Computed values

Q: What does GGA-PBEsol give for In4As3PS8Se8 (C2)?
A: The ΔEf is -0.2 eV atom⁻¹.

Q: What does r²SCAN give for neutral interstitial Hg in Zn2HgSeTe2 (P1) (supercell size: 24 atoms)?
A: The maximum change in position of a host atom is 2.370 Å.

Task: estimate the TM result for CoNbTe2 (P3m1).
Answer: harmonic mean of the directional hole effective masses 2.401 m₀

Task: estimate the rev-vdW-DF2 result for a two-dimensional crystal of GaInSe2 (Imm2) (1-layer-thick film).
Answer: ΔEf -0.5 eV atom⁻¹

Task: estimate the PET-OMat-S (machine-learned potential) result for a neutral Pt vacancy (next to 10 Pt and 2 Te) in Pt8Te (I4/mmm) (27-site supercell, μ_Pt at the Pt-rich limit).
Answer: defect formation enthalpy ΔHf 0.2 eV

Task: estimate the r²SCAN result for the (001) face of KAuCl4 (potassium chloroaurate) (P21/c) (film thickness 6.0 Å).
Answer: mean distance to the closest neighbouring atom 2.432 Å, distance between the top and bottom atomic planes of the slab 3.980 Å and smallest interatomic separation 2.298 Å

Task: estimate the DFT-LDA result for the (110) AlNiPt2Co2 surface (P4mm) (film thickness 3.8 Å) (remark: doubtful).
Answer: spin polarization around the Fermi energy -62.21 %

Task: estimate the BEEF-vdW result for Y6As5Bi (C2/m) (remark: doubtful: it includes the strain energy of another functional's geometry).
Answer: ΔEf -1.4 eV atom⁻¹

Q: What does r²SCAN+D3(BJ) give for a two-dimensional crystal of Mo3WSe4Te4 (Cm) (2-layer) (remark: doubtful)?
A: The harmonic mean of the directional hole effective masses is 1.607 m₀.

Q: What does r²SCAN give for Mn incorporated on the Ni sublattice (next to 6 Fe and 6 Ni) in Ni7Fe2 (P-31m) (sublattice concentration 1/21)?
A: The energy of substitution is 0.2 eV.

Task: estimate the r²SCAN result for a neutral La vacancy (9-fold site) in W2La3N6 (I4/mmm) (supercell size: 33 atoms).
Answer: density of states within about 0.4 eV of the Fermi energy 0.295 states/eV per atom

Task: estimate the BEEF-vdW result for Sn6Pd4La (I-42m).
Answer: density of states within about 0.4 eV of the Fermi energy 0.517 states/eV per atom

Q: What does r²SCAN give for Ta incorporated on the W sublattice in W2ZnLa2Ba2O12 (R-3) (sublattice concentration 1/4)?
A: The cell spin magnetic moment is 0.996 Bohr magnetons and the largest single-site spin moment (m_max) is 0.143 Bohr magnetons.

Q: What does HSE give for the (10-11) Sn4CuCo2 surface (R-3m) (film thickness 3.5 Å) (remark: doubtful: it includes the strain energy of another functional's geometry)?
A: The surface energy is 1.0 J/m².

Task: estimate the optPBE-vdW result for the (11-20) Zr3Mg surface (R-3m) (film thickness 12.7 Å).
Answer: work function φ 3.5 eV

Q: What does PBEsol+D3(BJ) give for As incorporated on the Te sublattice (4-fold site) in InAuTe2 (P21) (sublattice concentration 1/16) (remark: doubtful: it includes the strain energy of another functional's geometry)?
A: The energy of substitution is 0.5 eV.

Q: What does HSE give for Mo3TaGe7Si (Pm)?
A: The density of states within about 0.4 eV of the Fermi energy is 0.175 states/eV per atom.

Q: What does HSE give for the (010) surface of CsK2Cl3 (Immm) (9.8 Å film)?
A: The mean distance to the closest neighbouring atom is 3.223 Å, the distance between the top and bottom atomic planes of the slab is 6.838 Å and the smallest interatomic separation is 3.167 Å.

Task: estimate the r²SCAN+SOC result for neutral interstitial Cu in Sn5Cu6Au (P-6m2) (supercell size: 36 atoms).
Answer: density of states within about 0.4 eV of the Fermi energy 0.342 states/eV per atom

Q: What does vdW-DF-cx give for AgPd2Zr (P4/mmm)?
A: The density of states within about 0.2 eV of the Fermi energy is 0.401 states/eV per atom and the ⟨vF⟩ is 5.154 10⁵ m/s.

Task: estimate the HSEsol result for a sheet of BSe.
Answer: calculated largest eigenvalue gap in the neighborhood of the Fermi level 3.786 eV and calculated HOMO-LUMO gap 3.786 eV

Task: estimate the SevenNet-l3i5 (machine-learned potential) result for Mo incorporated on the Zr sublattice in In3Zn3Zr2 (Pmmm) (sublattice concentration 1/8).
Answer: energy of substitution 1.7 eV

Q: What does HSE give for the (11-20) BiInTi4N2 surface (P-6m2) (film thickness 6.4 Å)?
A: The work function φ is 3.6 eV.

Task: estimate the HSE result for In substituting for Si in Ti5Ge2Si (Fmmm) (1 in 4).
Answer: density of states within about 0.4 eV of the Fermi energy 0.751 states/eV per atom

Q: What does r²SCAN+rVV10 give for Co incorporated on the Ti sublattice (site 2 of 3) in Ti2S3 (dititanium trisulfide) (R-3) (sublattice concentration 1/12)?
A: The density of states within about 0.4 eV of the Fermi energy is 0.521 states/eV per atom, the spin polarization around the Fermi energy is -3.55 % and the largest single-site spin moment (m_max) is 1.897 Bohr magnetons.

Task: estimate the HSE result for a neutral Zr vacancy (site 1 of 2) in Zr4SnC2Sb (P-6m2) (32-atom cell).
Answer: density of states within about 0.4 eV of the Fermi energy 0.326 states/eV per atom

Task: estimate the GGA-PBEsol result for Li incorporated on the Zn sublattice (next to 4 Ag, 2 Al and 6 Zn) in AlZn5Ag2 (I4/mmm) (sublattice concentration 1/20).
Answer: density of states within about 0.4 eV of the Fermi energy 0.278 states/eV per atom

Q: What does SG4 give for Al substituting for Si in Rh2Si (Pnma) (1 in 8) (remark: doubtful: it includes the strain energy of another functional's geometry)?
A: The energy of substitution is 0.4 eV.

Q: What does r²SCAN+SOC give for a neutral W vacancy (8-fold site) in PdW4Ta5 (P4/mmm) (40-atom host supercell, chemical potentials taken from the elemental phases) (remark: doubtful: it includes the strain energy of another functional's geometry)?
A: The defect formation enthalpy ΔHf is 3.4 eV.

Q: What does GGA-PBEsol give for Re substituting for Cu in Cu3Sn (P63/mmc) (1 in 18)?
A: The density of states within about 0.4 eV of the Fermi energy is 0.357 states/eV per atom.

Task: estimate the vdW-DF-cx result for a slab cut parallel to the (110) plane of ZnPd2Fe (t ≈ 8 Å, outermost Zn atoms replaced with Ag).
Answer: total magnetic moment per atom 0.9 μB per atom

Task: estimate the HSE result for Al2GaP3 (Cc).
Answer: polycrystalline shear modulus in the Voigt-Reuss-Hill approximation 53.22 GPa, E_Hill 133.3 GPa, νH 0.252, empirical Vickers hardness estimate 8.037 GPa, longitudinal wave speed cL in a polycrystal 7.393 km s⁻¹ and transverse acoustic velocity vT in polycrystalline form 4.257 km s⁻¹